| Crystal | Case | Theory | Remark | Isotropic part of the ²⁵Mg hyperfine tensor [MHz] | Axial component b of the ²⁵Mg hyperfine tensor (A∥ = A_iso + 2b) [MHz] |
|---|---|---|---|---|---|
| B1 MgO | Tc_Mg center, charge 0, spin 1/2, about D4h symmetry, nucleus: Mg with 6 O at 2.09 to 2.12 Å, 2.99 Å from the atom with the most spin, mean of 4 alike | PBEsol on HSE06 geometries | the isotropic part lacks core polarization | -0.97 | -0.17 |